Simulation summary

With DFT-PBEsol, we obtain for the (100) surface of ScTaAl2 in Pmn21 (3.8 Å film) a vacuum work function of 3.9 eV. With DFT-PBE, we obtain for the (100) surface plane of monoclinic Sr2LaTaAs4 in C2/m (7.1 Å thick film) a vacuum work function of 2.0 eV. With DFT-PBEsol, we obtain for the (10-10) surface plane of rhombohedral MgPdO2 in R-3m (5.3 Å thick film) a vacuum work function of 5.2 eV. With DFT-r2SCAN, we obtain for the (010) surface plane of orthorhombic RuCuBC in Amm2 (7.0 Å thick film) a vacuum work function of 4.8 eV. With DFT-PBE, we obtain for the (11-20) surface plane of trigonal Ga2CO in P3m1 (6.7 Å thick film) a vacuum work function of 5.2 eV. Calculations on the (010) surface plane of orthorhombic GeSiC in Imm2 (5.1 Å thick film) with DFT-PBEsol yield a vacuum work function of 5.1 eV. Calculations on the (0001) surface plane of hexagonal close-packed Pb (11.7 Å thick film) with DFT (LDA) yield a vacuum work function of 4.1 eV. In the lab, Pb (Fm-3m) shows a work function of 3.97 eV (photoelectric). With DFT (LDA), we obtain for the (11-20) surface plane of hexagonal TaNbN2 in P-6m2 (5.9 Å thick film) a vacuum work function of 4.0 eV. With r2SCAN+SOC, we obtain for the (100) surface plane of orthorhombic HfZrN in Pmn2_1 (4.9 Å thick film) a vacuum work function of 3.5 eV. Calculations on the (010) surface plane of orthorhombic TiGeSi in Fdd2 (10.8 Å thick film) with DFT-PBEsol yield a vacuum work function of 4.0 eV. Calculations on the (110) surface plane of tetragonal TiRuNiAl in P4mm (8.6 Å thick film) with DFT-r2SCAN yield a vacuum work function of 4.6 eV. Calculations on the (11-20) surface plane of hexagonal HfLiGa in P-6m2 (11.0 Å thick film) with DFT-PBEsol yield a vacuum work function of 3.7 eV. Calculations on the (100) surface plane of monoclinic MnFe6 in C2/m (8.7 Å thick film) with DFT-PBEsol yield a vacuum work function of 4.4 eV. With DFT-PBEsol, we obtain for the (001) surface plane of epsilon-FeSi-type NiSi (4.5 Å thick film) a vacuum work function of 4.7 eV. As measured, NiSi (Pnma) has a work function of 4.82 eV. Calculations on Ca substituting for Y in a sheet of YInSSe2 (25% Ca doping) with HSEsol (remark: doubtful) yield a vacuum work function of 7.9 eV. Calculations on the (11-20) surface plane of rhombohedral Sr2N in R-3m (5.7 Å thick film) with DFT-r2SCAN yield a vacuum work function of 2.2 eV. Calculations on the (010) surface plane of orthorhombic Ta2AsP in Imm2 (5.1 Å thick film) with DFT-PBEsol yield a vacuum work function of 4.6 eV. Calculations on a film with its surfaces parallel to the (100) planes of Pd2GaSb (thickness t ≈ 7 Å (ordered-cell indices), Pb substitution at the outermost Sb sites) with DFT-PBE yield a vacuum work function of 4.0 eV. Calculations on a neutral W vacancy (site 2 of 2) in a sheet of NbW2S3Se3 (27-site supercell) with r2SCAN+SOC (remark: doubtful) yield a vacuum work function of 5.7 eV. With DFT-PBE, we obtain for a film with its surfaces parallel to the (10-11) planes of Te (≈15 Å thick, Te → Se substitution at the outermost Te sites) a vacuum work function of 5.6 eV. With DFT-r2SCAN, we obtain for the (100) surface plane of monoclinic TiNbGeSi3 in C2 (6.3 Å thick film) a vacuum work function of 4.3 eV. With DFT-PBE, we obtain for the (110) surface of LiPd2Sn in Fm-3m (4.5 Å film) a vacuum work function of 4.1 eV. Calculations on the (110) surface of LaPtGe in I41md (6.1 Å film) with DFT-r2SCAN yield a vacuum work function of 3.6 eV. Calculations on the (110) surface plane of cubic Li3Cd in Fm-3m (7.0 Å thick film) with DFT (LDA) yield a vacuum work function of 3.1 eV. Calculations on the (100) surface plane of orthorhombic TiCoSi in Pnma (12.2 Å thick film) with RPBE yield a vacuum work function of 4.7 eV. Calculations on the (110) surface of Ta5As4 in I4/m (6.9 Å film) with DFT-PBE yield a vacuum work function of 4.0 eV. Calculations on the (110) surface plane of tetragonal Au2CuSn in P4mm (7.5 Å thick film) with DFT-PBEsol yield a vacuum work function of 4.7 eV. Calculations on the (11-20) surface plane of rhombohedral CoNiSi4 in R-3m (7.5 Å thick film) with DFT-r2SCAN yield a vacuum work function of 5.1 eV. Calculations on the (11-20) surface of Hf3ZrN4 in R-3m (8.0 Å film) with DFT-PBEsol yield a vacuum work function of 3.6 eV. Calculations on the (110) surface plane of cubic BAs in F-43m (5.1 Å thick film) with DFT-PBE yield a vacuum work function of 5.5 eV. Calculations on the (10-10) surface plane of hexagonal Pd2Si in P-62m (11.3 Å thick film) with DFT-PBE yield a vacuum work function of 4.7 eV. In the lab, Pd2Si (P-62m) shows a work function of 5.1 eV (approximate mid-value of reported values). With DFT-PBEsol, we obtain for the (001) surface plane of orthorhombic FeB in Cmcm (4.4 Å thick film) a vacuum work function of 5.1 eV. Experimentally, FeB (Pnma) has a work function of 3.6 eV.